compound  space group  case  method  result
BaAgBiS₃  No. 11  -  PBEsol  mean electron mass 0.37 m_e
GdVO₄  No. 141  Pb incorporated on the vanadium sublattice, 1 in 6  r²SCAN  net spin moment of the cell 41 μB; largest spin moment on one atom 6.939 μB